DFT-PBEsol run on diamond cubic Si in Fd-3m, Ni migration by the interstitial mechanism, path: the lowest for long-range travel, charge 0 (remark: a rival form or path lies close; the same calculation in r2SCAN missed its lab check) finished: lowest principal component of the activation elastic dipole tensor, transition state minus the orientation average of the ground state (positive if the crystal expands) = -2.4 eV, ΔP_2 (ΔP_1 ≤ ΔP_2 ≤ ΔP_3), principal values of the saddle-point elastic dipole minus the orientation-averaged ground-state dipole, positive = expansive = -1.8 eV, largest principal value of the saddle-point elastic dipole tensor relative to the orientationally averaged ground-state dipole tensor (positive for lattice expansion) = -1.6 eV
binary-encounter-Bethe (BEB) theory on Hartree-Fock orbitals with an ωB97M-V threshold run on gaseous InCp, name: (cyclopentadienyl)indium (remark: not checked against measurements) finished: total electron ionization cross section at 10 eV = 1.02 Å², total electron ionization cross section at 12 eV = 2.37 Å², total electron ionization cross section at 15 eV = 4.07 Å², total electron ionization cross section at 20 eV = 7.11 Å², total electron ionization cross section at 30 eV = 11.3 Å², total electron ionization cross section at 50 eV = 14.8 Å²
PBEsol (partly with r2SCAN force constants) + T-matrix and Boltzmann transport run on wurtzite AlN in P63mc, Pb on Al's site, charge +1, no free-carrier scattering, 1e20 defects/cm³, averaged over directions (remark: the same calculation in r2SCAN missed its lab check on dopants that give free carriers; the defect's scattering is probably a little low; from a small supercell, whose images affect the defect strongly) finished: lattice contribution to thermal conductivity at 300 K including boundary scattering with L_b = 20 nm = 28.3 W/m-K, lattice contribution to thermal conductivity at 300 K including boundary scattering with L_b = 100 nm = 57.6 W/m-K, lattice contribution to thermal conductivity at 300 K including boundary scattering with L_b = 1000 nm = 83.4 W/m-K
DFT-PBEsol run on Ru (ruthenium metal) in P63/mmc, large island of monatomic height on the (0001) surface, unreconstructed, Wulff shape at 0 K from the close-packed steps (A and B in turn) and the open step along [1-100] (remark: the same calculation in r2SCAN+rVV10 missed its lab check; not converged with the slab's thickness or the k-mesh) finished: island shape anisotropy (largest width over smallest width) = 1.14, share of the island's perimeter (taken by the close-packed steps (A and B in turn)) = 96 %, total length of open steps running along [1-100], normalised to the island perimeter = 4 %
DD-r2SCAN run on α-gallium(III) nitride, Ru-for-Ga substitution, net spin 3 μB at charge 0 and 4 μB at charge -1, in a metastable form at charge 0 (remark: a lower electronic state was found; the spin is unsure; such values missed their lab check) finished: emission FWHM at 0 K for hole capture in charge state -1 = 0.34 eV
hybrid DFT (HSE06) run on C (carbon) in Fd-3m, complex formed by a native C interstitial and H at an interstitial site, in its lowest form at each charge finished: (+1/0) charge transition level above the VBM at -1.5% hydrostatic volume change = 1.075 eV, (+1/0) charge transition level above the VBM at +1.5% hydrostatic volume change = 1.061 eV, thermodynamic transition level +1/0 above the valence band edge for -2% biaxial strain on (001), in the most stable defect orientation = 0.833 eV, thermodynamic transition level +1/0 above the valence band edge for +2% biaxial strain on (001), in the most stable defect orientation = 0.769 eV, thermodynamic transition level (+1/0) relative to the valence band maximum, uniaxial stress along [110] giving -1% strain, energetically preferred orientation = 1.016 eV, thermodynamic transition level (+1/0) relative to the valence band maximum, uniaxial stress along [110] giving +1% strain, energetically preferred orientation = 1.006 eV
HSE06 on r2SCAN+rVV10 geometries run on polar orthorhombic (Pca2_1) HfO2, Zr on 75% of cation sites, dopants filling adjacent cation planes in turn, planes normal to the polar phase's c axis, stress-free, Zr24Hf8O64 cell, uniform polarization reversal with oxygen crossing the cation planes, through Pbcm (remark: not checked against measurements) finished: ferroelectric switching barrier = 173.0 meV per formula unit
rev-vdW-DF2 with HSE06 band edges run on cristobalite-like germanium diselenide in I-42d, P at an interstitial site, with the pure elements as reservoirs (remark: a lower state may be missing; not checked against measurements) finished: formation energy (E_F = E_g/2) = 1.53 eV, q minimizing the formation energy E_f(q) at E_F = E_g/2 above the VBM = -1 e
HSE06-D3(BJ)//r2SCAN+rVV10 run on hydroxylated alpha-Al2O3 (0001) surface with 15.3 bridging OH groups per square nanometre, reaction O-H* + RuCp2 → O-Ru(C5H5)* + CpH (first ligand exchange), 1.37 nm² cell (remark: not checked against measurements; includes a rearrangement after desorption) finished: E_des (product) = -0.97 eV
r2SCAN+rVV10 run on anatase TiO2 co-doped with 1 Zn and 1 W on Ti sites per 8 formula units, lowest arrangement found, stress-free, space group P-42m (remark: not checked against measurements) finished: computed E_gap = 2.56 eV
r2SCAN ΔSCF on r2SCAN+rVV10 geometries run on bare Cu(111), C atom (in C3H9Si; bonded to 3 H and Si; one of 3 alike) of the adsorbed product of the step SiMe3(NMe2) → SiMe3* + NMe2*, coverage 1.14 per nm² (remark: not checked against measurements; the product may have lower forms) finished: C 1s BE shift from C attached to 3 H and one Si in TMSDMA vapor, after addition of the adsorbate-free substrate's work function = -1.18 eV, initial-state C 1s binding-energy shift vs. C bound to 3 H and Si in gas-phase (dimethylamino)trimethylsilane, after adding the adsorbate-free substrate's work function = 1.05 eV, C 1s binding energy shift due to final-state screening (reference: carbon attached to 3 H and one Si in an isolated SiMe3(NMe2) molecule, after addition of the work function of the surface without adsorbate) = -2.23 eV
HSE06 on r2SCAN geometries run on non-crystalline In–Ga–Zn oxide with [In]:[Ga]:[Zn] = 1:3:2, O atom (bonded to 1 Ga and 2 Zn; 3.80 Å from the defect) at an O vacancy (charge 0; the missing O was bonded to 2 In and 1 Ga; nearest metals In at 1.6 Å, Ga at 1.9 Å, In at 2.0 Å, Ga at 3.2 Å and Ga at 3.2 Å) (remark: such values missed their lab check; a learned potential made the glass) finished: NQCC C_Q for ¹⁷O = 4.50 MHz
(RPA+rSE)@PBEsol//r2SCAN+rVV10 run on hydroxylated monoclinic HfO2(-111), with 2.3 terminal OH and 2.3 bridging OH per nm², after adsorbing 1.5 HCl per nm², reaction HCl(g) → HCl(surface, split or whole), 1.31 nm² cell (remark: not checked against measurements; rSE may overbind here) finished: integral reaction energy at this coverage, averaged from zero coverage = -1.76 eV
HSE06-D3(BJ)//r2SCAN+rVV10 run on otherwise bare Ge(001)-(2×1) strained −3.0% in plane, reaction H* + H* → H2(g) (recombinative desorption) at the two atoms of one dimer (Ge-H and Ge-H), 2.41 nm² cell (remark: not checked against measurements; other bonds change too; the surface rearranged as it relaxed) finished: reaction energy including product desorption = 1.17 eV, energy of reaction to the adsorbed products (desorption not included) = 1.07 eV, E_des (product) = 0.11 eV
hybrid DFT (HSE06) run on tetragonal PbTiO3 in P4mm, Hf on Pb's site finished: zero-phonon line for hole capture in charge state +1 = 2.65 eV, relaxation energy for hole capture in charge state +1 = 0.89 eV, average phonon energy for hole capture in charge state +1 = 79 meV, lower bound on the HR factor for hole capture at charge +1 = 11.1, classical activation barrier to radiationless hole capture at a centre of charge +1 = 0.88 eV, luminescence band maximum for radiative capture of a hole by the defect with charge +1 = 1.76 eV
DD-PBE0 on HSE06 geometries run on monoclinic zirconium dioxide, Al-for-Zr substitution, charge +1, spin 1, about C1 symmetry, nucleus: Zr with 7 O at 2.03 to 2.28 Å, 2.28 Å from the atom with the most spin (remark: a lower, rearranged state exists; the isotropic part is numerically unsure by about 3 MHz; the isotropic part lacks core polarization) finished: a_iso(⁹¹Zr) = 8.69 MHz
hybrid DFT (HSE06) run on N in place of O in the a-SiO2 stack between TiN(001) electrodes, with an added 1.7 O/nm², 1.9 Å from the electrode's outer plane at interface 1, at a site bonded to 2 Si + 1 Ti, 8.6×10¹³ per cm² (remark: one site in one model) finished: ΔN_Bader of the electrode due to the defect (positive for electrons gained) = -0.45, Bader charge of the N atom = -2.20 e
ωB97X-D3(BJ) run on the gas-phase insertion SiH3N(CH3)2 + SiH2 → CH3N(CH3)SiH2SiH3 finished: product Si-H distance for the bond that was broken = 3.15 angstrom, Mayer bond index for the cleaved Si-H bond in the product = 0.00, Si-Si distance (new bond in the product) = 2.33 Å, Si-Si Mayer bond order (new bond in the product) = 0.94, length of the new silicon–hydrogen bond in the reaction product = 1.49 angstrom, MBO of the newly formed Si–H bond in the product = 0.95
DFT (r2SCAN) run on wurtzite AlN with 12.5% Ca and 12.5% Hf on the cation sublattice, stress-free, one quasi-random Al36Ca6Hf6N48 cell, uniform polarization reversal through the layered hexagonal structure (remark: not checked against measurements) finished: ferroelectric switching barrier = 176.6 meV per formula unit, energy difference between the reversed and initial states at fixed dopant positions = -9.4 meV per formula unit, P_s along c (ΔP/2) = 116.3 μC/cm2
HSE06-D3//r2SCAN+rVV10 run on trimethylchlorosilane adsorbed on clean MgO(100), coverage 0.71 per nm², reacted: split into SiC3H9 (on O) and Cl (on Mg), 1 Si-Cl bond opened (remark: not checked against measurements; other products may be lower) finished: energy change on reactive adsorption of the gas-phase molecule (negative if exothermic) = -1.32 eV
transition-state theory with Eckart tunneling on ωB97M-V//ωB97X-D3(BJ) run on gas-phase SiH2Cl2 activation by Co(CH2CHCH2)(CO)2 through oxidative addition to yield Co(CH2CHCH2)(SiH2Cl)Cl(CO)2 (remark: this method missed its lab check on rates; may be far slower at low pressure) finished: log₁₀ of the rate coefficient in cm³ molecule⁻¹ s⁻¹ at 100 °C in the high-pressure limit = -23.5, log₁₀ of the rate coefficient in cm³ molecule⁻¹ s⁻¹ at 200 °C in the high-pressure limit = -21.9, log₁₀ of the rate coefficient in cm³ molecule⁻¹ s⁻¹ at 300 °C in the high-pressure limit = -20.8, log₁₀ of the rate coefficient in cm³ molecule⁻¹ s⁻¹ at 400 °C in the high-pressure limit = -20.0
r2SCAN on r2SCAN+rVV10 geometries run on a-SiO2 (4.1 OH/nm²), intact adsorbed benzaldehyde, coverage 0.69 per nm² (remark: one small patch, and a learned potential made the glass; the surface is metastable, as it has a lower form; at best metastable, as a reacted form is lower) finished: adsorbate-induced VL shift vs. the surface before adsorption = 0.10 eV
HSE06 on r2SCAN geometries run on non-crystalline In–Ga–Zn oxide with [In]:[Ga]:[Zn] = 1:2:1, O atom (bonded to 2 In and 1 Ga; 3.65 Å from the defect) at interstitial H (charge -1; as H on metal; nearest metals Ga at 1.7 Å, In at 2.1 Å, In at 2.4 Å, Zn at 2.8 Å and In at 3.0 Å) (remark: such values missed their lab check; a learned potential made the glass; usually not the lowest form at this charge; includes a lasting rearrangement of the glass) finished: NQCC C_Q for ¹⁷O = 4.93 MHz
ωB97M-V/SMD//B3LYP-D4 with no outer waters run on aqueous [Ti(C2O4)(OH)(H2O)3]⁺ ion, distorted octahedral, singlet, ligand bound by 2 carboxyl O; ligand, in any protonation state: oxalate finished: WBI of the Ti–O bond to the ligand's carboxyl group = 0.66, titanium–hydroxo Wiberg bond order (WBO) = 1.27, smallest Ti–O(water) Wiberg bond index (WBI) = 0.35, max. WBI(Ti–OH2) = 0.40